Benchmark for Zr7O9F10 (Pbam)

Density: calculated: r2SCAN+rVV10 4.51 g/cm³ | lab: 4.59 g/cm³ (single crystal, X-ray density)